Within GGA-PBEsol, Ba2ZnPBi [Cmc2_1] is found to have a volumetric mass density of 6.109 g/cm³, an average nearest-neighbor distance ⟨dNN⟩ of 2.768 angstrom, a lattice parameter a of 4.208 angstrom, a lattice constant b of 18.22 angstrom, a c-axis length of 8.226 angstrom and an average distance from the P site to its 2 nearest neighbors of 2.371 angstrom.
NbRhCoCu [F-43m] was studied in r²SCAN, where its bulk modulus equals 230 GPa.
Rb2AgCrI6 [P-3m1] (AFM, alternating (0001) planes) was studied in r²SCAN, where its lattice parameter a equals 8.077 angstrom, its c-axis length equals 7.178 angstrom, its volumetric mass density equals 4.473 g/cm³ and its average nearest-neighbor distance ⟨dNN⟩ equals 3.021 angstrom.
Within optB88-vdW, CoSn2 [I4/mcm] is found to have a D(E) averaged from about 0.2 eV below to about 0.2 eV above EF of 0.584 states/eV per atom.
Ga6BP6Sb [R3m] was studied in GGA-PBEsol, where its calculated Eg equals 0.0 eV.
Within BLYP, Sr3Ag2Zn2Sb4 [P-3m1] ([1-100], [0001] shear strain component = +6.75%) is found to have a D(E) averaged from about 0.4 eV below to about 0.4 eV above EF of 0.071 states/eV per atom.
VFe2B4 [Immm] was studied in BEEF-vdW, where its total magnetic moment per atom equals 0.3 μB/atom.
scheelite-type PbWO4 [I4_1/a] (uniaxial [001] strain of +0.5%) was studied in GGA-PBEsol, where its directionally averaged hole effective mass (harmonic mean) equals 1.409 m_e, its E(ε) − E(0) equals 0.034 meV per atom and its uniaxial normal stress (compression negative) equals 0.324 GPa.
Within EAM (force field), NiAgCu2 [P2/m] (+2% biaxial strain in the (100) plane) is found to have a volume of 14 Å³ per atom.
Within SevenNet-0 (machine-learned potential), Ti5Co4Ag [P4/mmm] is found to have a bulk modulus of 146 GPa.
Within PET-OMat-S (machine-learned potential), Nb4VRh5 [P4/mmm] is found to have a lowest optical-branch frequency at the BZ center (negative for an imaginary mode) of 52.80 cm-1.
ordered In0.8Ga0.2N [I4/m] was studied in HSE, where its lattice parameter a equals 7.207 angstrom, its c-axis length equals 4.587 angstrom, its volumetric mass density equals 8.349 g/cm³, its average nearest-neighbor distance ⟨dNN⟩ equals 2.212 angstrom, its shortest bond length from N to its first coordination sphere equals 2.162 angstrom and its largest N–ligand distance in the first coordination shell equals 2.408 angstrom.
W2VSe6 [Cm] was studied in r2SCAN+D3(BJ), where its volume equals 20 Å³ per atom.
Sc2V2AsP3O16 [Cm] (no spin) was studied in r²SCAN, where its total energy referenced to the ferromagnetically initialised calculation equals 1358 meV per V atom.
Within WC, MnHg3Se4 [P-43m] (spin-polarized, FM) is found to have a D(E) averaged from about 0.4 eV below to about 0.4 eV above EF of 0.072 states/eV per atom, a spin polarization near the Fermi level of 77.33 % and a highest spin moment of any atom of 4.348 Bohr magnetons.
Within MACE-MPA-0 (machine-learned potential), Ba2ZrTiO6 [P4/mmm] is found to have a ΔHf of -3.3 eV/atom.